DFT results

With r2SCAN meta-GGA, we obtain for the oxygen vacancy in an orthorhombic Hf₀.₅Zr₀.₅O₂ capacitor with TiN(111) electrodes and 5.6 additional oxygen atoms per nm² (6.3×10¹³ defects/cm² in orthorhombic Hf₀.₅Zr₀.₅O₂, on sites bonded to 2 Hf and 1 Zr, 3.9 Å from the electrode's outermost atomic layer at interface 1) (remark: one site in one model) a number of Bader electrons that the electrode gains from the defect of -0.01 and a shortest distance across the vacancy, Hf-Hf of 3.28 Å.